Simulation summary

We ran r²SCAN on Co2CuPtRu2Si6 [Pm, #6] and found that its mean distance between the ruthenium site and the 8 closest atoms is 2.491 Å.